r2SCAN meta-GGA run on MgCuAl (#63) finished: main component Vzz of the EFG tensor at Mg = -0.76 ×10²¹ V/m², Mg-site field-gradient asymmetry parameter = 0.25, absolute value of the nuclear quadrupole coupling constant of magnesium = 3.63 MHz, highest NQR transition frequency for Mg = 1.08 MHz, main component Vzz of the EFG tensor at Cu = -1.03 ×10²¹ V/m², Cu-site field-gradient asymmetry parameter = 0.14
r²SCAN+U run on BaEr2NiO5 (#71) finished: main component Vzz of the EFG tensor at Ba = -11.5 ×10²¹ V/m², Ba-site field-gradient asymmetry parameter = 0.69, absolute value of the nuclear quadrupole coupling constant of barium = 65.4 MHz, highest NQR transition frequency for Ba = 35.2 MHz, main component Vzz of the EFG tensor at Ni = -13.6 ×10²¹ V/m², Ni-site field-gradient asymmetry parameter = 0.04
r2SCAN meta-GGA run on Fe2PdPt (#65) finished: main component Vzz of the EFG tensor at Fe = 3.43 ×10²¹ V/m², Fe-site field-gradient asymmetry parameter = 0.04, main component Vzz of the EFG tensor at Pd = 3.65 ×10²¹ V/m², Pd-site field-gradient asymmetry parameter = 0.96, absolute value of the nuclear quadrupole coupling constant of palladium = 58.2 MHz, highest NQR transition frequency for Pd = 15.5 MHz
r2SCAN meta-GGA run on Sn2(SO4)3 (#148) finished: main component Vzz of the EFG tensor at S = -4.10 ×10²¹ V/m², S-site field-gradient asymmetry parameter = 0.82, absolute value of the nuclear quadrupole coupling constant of sulfur = 6.89 MHz, highest NQR transition frequency for S = 3.80 MHz
r²SCAN+rVV10 run on AgBi2S4 (Fd-3m) finished: main component Vzz of the EFG tensor at Ag = 0.00 ×10²¹ V/m², main component Vzz of the EFG tensor at Bi = -5.87 ×10²¹ V/m², Bi-site field-gradient asymmetry parameter = 0.00, absolute value of the nuclear quadrupole coupling constant of bismuth = 59.9 MHz, highest NQR transition frequency for Bi = 9.99 MHz, main component Vzz of the EFG tensor at S = 3.81 ×10²¹ V/m²
r2SCAN meta-GGA run on Sc5Co4Al (#123) finished: main component Vzz of the EFG tensor at Al = -1.03 ×10²¹ V/m², Al-site field-gradient asymmetry parameter = 0.00, absolute value of the nuclear quadrupole coupling constant of aluminum = 3.65 MHz, highest NQR transition frequency for Al = 1.09 MHz
r2SCAN meta-GGA run on Mg5CrS6 (#12) finished: main component Vzz of the EFG tensor at Cr = 9.12 ×10²¹ V/m², Cr-site field-gradient asymmetry parameter = 0.00, absolute value of the nuclear quadrupole coupling constant of chromium = 33.1 MHz, highest NQR transition frequency for Cr = 16.5 MHz
r2SCAN meta-GGA run on Mg2Pt9Ga (#123) finished: main component Vzz of the EFG tensor at Mg = 0.06 ×10²¹ V/m², Mg-site field-gradient asymmetry parameter = 0.00, absolute value of the nuclear quadrupole coupling constant of magnesium = 0.294 MHz, highest NQR transition frequency for Mg = 0.088 MHz, main component Vzz of the EFG tensor at Ga = -0.24 ×10²¹ V/m², Ga-site field-gradient asymmetry parameter = 0.00
r2SCAN meta-GGA run on Sc13Ga2 (#2) finished: main component Vzz of the EFG tensor at Ga = -2.57 ×10²¹ V/m², Ga-site field-gradient asymmetry parameter = 0.32, absolute value of the nuclear quadrupole coupling constant of gallium = 10.6 MHz, highest NQR transition frequency for Ga = 5.41 MHz
r²SCAN+rVV10 run on TiMoTe3F (#156) finished: main component Vzz of the EFG tensor at Ti = 0.177 ×10²¹ V/m², Ti-site field-gradient asymmetry parameter = 0.00, absolute value of the nuclear quadrupole coupling constant of titanium = 1.06 MHz, highest NQR transition frequency for Ti = 0.226 MHz, main component Vzz of the EFG tensor at Mo = -5.87 ×10²¹ V/m², Mo-site field-gradient asymmetry parameter = 0.00
r2SCAN meta-GGA run on ZnGa2Bi2 (#127) finished: main component Vzz of the EFG tensor at Zn = 7.90 ×10²¹ V/m², Zn-site field-gradient asymmetry parameter = 0.00, absolute value of the nuclear quadrupole coupling constant of zinc = 23.3 MHz, highest NQR transition frequency for Zn = 6.99 MHz, main component Vzz of the EFG tensor at Ga = 3.91 ×10²¹ V/m², Ga-site field-gradient asymmetry parameter = 0.56
r2SCAN meta-GGA run on Sr3Rh4Ga2 (#12) finished: main component Vzz of the EFG tensor at Ga = 12.2 ×10²¹ V/m², Ga-site field-gradient asymmetry parameter = 0.40, absolute value of the nuclear quadrupole coupling constant of gallium = 50.5 MHz, highest NQR transition frequency for Ga = 25.9 MHz
r²SCAN+rVV10 run on Rb2PbBr3Cl (#71) finished: main component Vzz of the EFG tensor at Cl = 7.42 ×10²¹ V/m², Cl-site field-gradient asymmetry parameter = 0.33, absolute value of the nuclear quadrupole coupling constant of chlorine = 14.7 MHz, highest NQR transition frequency for Cl = 7.46 MHz
r2SCAN meta-GGA run on Ca4CuGa3 (Pmm2) finished: main component Vzz of the EFG tensor at Cu = -4.66 ×10²¹ V/m², Cu-site field-gradient asymmetry parameter = 0.80, absolute value of the nuclear quadrupole coupling constant of copper = 24.8 MHz, highest NQR transition frequency for Cu = 13.7 MHz
r2SCAN meta-GGA run on Cs2CePd3F12 (R-3m) finished: main component Vzz of the EFG tensor at Cs = -1.97 ×10²¹ V/m², Cs-site field-gradient asymmetry parameter = 0.00, absolute value of the nuclear quadrupole coupling constant of cesium = 0.163 MHz, highest NQR transition frequency for Cs = 0.035 MHz, main component Vzz of the EFG tensor at Ce = 9.45 ×10²¹ V/m², Ce-site field-gradient asymmetry parameter = 0.00
r2SCAN meta-GGA run on WNi2Ir (#119) finished: main component Vzz of the EFG tensor at W = -6.00 ×10²¹ V/m², W-site field-gradient asymmetry parameter = 0.00
r2SCAN meta-GGA run on CaMgPtIn (Cmc21) finished: main component Vzz of the EFG tensor at Ca = 3.17 ×10²¹ V/m², Ca-site field-gradient asymmetry parameter = 0.87, absolute value of the nuclear quadrupole coupling constant of calcium = 3.13 MHz, highest NQR transition frequency for Ca = 0.615 MHz, main component Vzz of the EFG tensor at Mg = 1.00 ×10²¹ V/m², Mg-site field-gradient asymmetry parameter = 0.67
r2SCAN meta-GGA run on Mn2Pt5Sn (#55) finished: main component Vzz of the EFG tensor at Mn = -1.50 ×10²¹ V/m², Mn-site field-gradient asymmetry parameter = 0.85, absolute value of the nuclear quadrupole coupling constant of manganese = 12.0 MHz, highest NQR transition frequency for Mn = 3.25 MHz, main component Vzz of the EFG tensor at Sn = 7.13 ×10²¹ V/m², Sn-site field-gradient asymmetry parameter = 0.42
r2SCAN meta-GGA run on magnesium cyanamide (#122) finished: main component Vzz of the EFG tensor at Mg = -0.98 ×10²¹ V/m², Mg-site field-gradient asymmetry parameter = 0.47, absolute value of the nuclear quadrupole coupling constant of magnesium = 4.71 MHz, highest NQR transition frequency for Mg = 1.36 MHz, main component Vzz of the EFG tensor at C = -4.36 ×10²¹ V/m², C-site field-gradient asymmetry parameter = 0.07
r2SCAN meta-GGA run on Zn2Ga3Al7 (P2/m) finished: main component Vzz of the EFG tensor at Zn = -2.37 ×10²¹ V/m², Zn-site field-gradient asymmetry parameter = 0.09, absolute value of the nuclear quadrupole coupling constant of zinc = 6.98 MHz, highest NQR transition frequency for Zn = 2.09 MHz
r2SCAN meta-GGA run on ScAgZn4 (P6/mmm) finished: main component Vzz of the EFG tensor at Sc = -2.31 ×10²¹ V/m², Sc-site field-gradient asymmetry parameter = 0.00, absolute value of the nuclear quadrupole coupling constant of scandium = 12.3 MHz, highest NQR transition frequency for Sc = 2.63 MHz, main component Vzz of the EFG tensor at Ag = -4.42 ×10²¹ V/m², Ag-site field-gradient asymmetry parameter = 0.00
r2SCAN meta-GGA run on ZrTa3Ni2 (#42) finished: main component Vzz of the EFG tensor at Zr = -7.67 ×10²¹ V/m², Zr-site field-gradient asymmetry parameter = 0.68, absolute value of the nuclear quadrupole coupling constant of zirconium = 32.7 MHz, highest NQR transition frequency for Zr = 9.11 MHz, main component Vzz of the EFG tensor at Ni = 2.91 ×10²¹ V/m², Ni-site field-gradient asymmetry parameter = 0.31
r2SCAN meta-GGA run on Ti3Co2In3 (P-62m) finished: main component Vzz of the EFG tensor at Ti = 3.71 ×10²¹ V/m², Ti-site field-gradient asymmetry parameter = 0.23, absolute value of the nuclear quadrupole coupling constant of titanium = 22.2 MHz, highest NQR transition frequency for Ti = 4.72 MHz, main component Vzz of the EFG tensor at Co = 2.61 ×10²¹ V/m², Co-site field-gradient asymmetry parameter = 0.00
r2SCAN meta-GGA run on ScHfZrAl (#47) finished: main component Vzz of the EFG tensor at Al = -0.25 ×10²¹ V/m², Al-site field-gradient asymmetry parameter = 0.47, absolute value of the nuclear quadrupole coupling constant of aluminum = 0.872 MHz, highest NQR transition frequency for Al = 0.252 MHz
r²SCAN+rVV10 run on Fe(C4H4N8)(SCN)2·2H2O (#2) finished: main component Vzz of the EFG tensor at Fe = 5.76 ×10²¹ V/m², Fe-site field-gradient asymmetry parameter = 0.14, main component Vzz of the EFG tensor at O = -12.8 ×10²¹ V/m², O-site field-gradient asymmetry parameter = 0.62, absolute value of the nuclear quadrupole coupling constant of oxygen = 7.90 MHz, highest NQR transition frequency for O = 2.22 MHz
r²SCAN+rVV10 run on BaSrMgAsP (Cmc21) finished: main component Vzz of the EFG tensor at As = -7.21 ×10²¹ V/m², As-site field-gradient asymmetry parameter = 0.80, absolute value of the nuclear quadrupole coupling constant of arsenic = 54.2 MHz, highest NQR transition frequency for As = 29.9 MHz, main component Vzz of the EFG tensor at P = -2.30 ×10²¹ V/m², P-site field-gradient asymmetry parameter = 0.22
r²SCAN+rVV10 run on Na2BaAg2Sb2 (#166) finished: main component Vzz of the EFG tensor at Na = -0.198 ×10²¹ V/m², Na-site field-gradient asymmetry parameter = 0.00, absolute value of the nuclear quadrupole coupling constant of sodium = 0.498 MHz, highest NQR transition frequency for Na = 0.249 MHz, main component Vzz of the EFG tensor at Ba = 0.112 ×10²¹ V/m², Ba-site field-gradient asymmetry parameter = 0.00
r2SCAN meta-GGA run on Pd6GaGe (#121) finished: main component Vzz of the EFG tensor at Ga = -4.57 ×10²¹ V/m², Ga-site field-gradient asymmetry parameter = 0.00, absolute value of the nuclear quadrupole coupling constant of gallium = 18.9 MHz, highest NQR transition frequency for Ga = 9.45 MHz, main component Vzz of the EFG tensor at Ge = -6.00 ×10²¹ V/m², Ge-site field-gradient asymmetry parameter = 0.00
r²SCAN+U run on SrMo3O6(PO4)2 (P21/m) finished: main component Vzz of the EFG tensor at Sr = 3.69 ×10²¹ V/m², Sr-site field-gradient asymmetry parameter = 0.41, absolute value of the nuclear quadrupole coupling constant of strontium = 27.2 MHz, highest NQR transition frequency for Sr = 4.48 MHz
r2SCAN meta-GGA run on CuMgF5 (#15) finished: main component Vzz of the EFG tensor at Cu = 5.43 ×10²¹ V/m², Cu-site field-gradient asymmetry parameter = 0.50, absolute value of the nuclear quadrupole coupling constant of copper = 28.9 MHz, highest NQR transition frequency for Cu = 15.0 MHz, main component Vzz of the EFG tensor at Mg = -2.18 ×10²¹ V/m², Mg-site field-gradient asymmetry parameter = 0.03
r2SCAN meta-GGA run on Sc3PtN (#221) finished: main component Vzz of the EFG tensor at Sc = -7.34 ×10²¹ V/m², Sc-site field-gradient asymmetry parameter = 0.00, absolute value of the nuclear quadrupole coupling constant of scandium = 39.0 MHz, highest NQR transition frequency for Sc = 8.36 MHz, main component Vzz of the EFG tensor at Pt = 0.00 ×10²¹ V/m², main component Vzz of the EFG tensor at N = 0.00 ×10²¹ V/m²
r2SCAN meta-GGA run on ScSnH (#187) finished: main component Vzz of the EFG tensor at Sc = 3.72 ×10²¹ V/m², Sc-site field-gradient asymmetry parameter = 0.00, absolute value of the nuclear quadrupole coupling constant of scandium = 19.8 MHz, highest NQR transition frequency for Sc = 4.24 MHz, main component Vzz of the EFG tensor at Sn = -32.0 ×10²¹ V/m², Sn-site field-gradient asymmetry parameter = 0.00